DFT results

[DFT-PBEsol] H-terminated Si(100)-(2×1) (one H per dimer atom), band of the symmetric C-H stretch of CH3 bonded to Si (3 modes per cell) at the reacting site after the step Si-H* + SiMe3(NMe2) → Si-SiMe3* + HNMe2, cell covering 1.2 square nanometres (remark: the product may have lower forms): intensity-weighted harmonic frequency ΣI_iω_i/ΣI_i = 2943 cm^-1
[DFT-r2SCAN] low quartz (SiO₂), O–C complex (Oᵢ–C_Si), charge +1, C1 symmetry, local vibrational mode: the highest of 2 (remark: its lab check passed, but had no case like this): ν_harm = 1525 cm^-1, vibrational frequency in the harmonic approximation with the defect's C labelled as ¹³C rather than ¹²C = 1486 cm^-1, ω_harm (¹⁶O→¹⁸O, one O at 1.28 Å from defect C) = 1508 cm^-1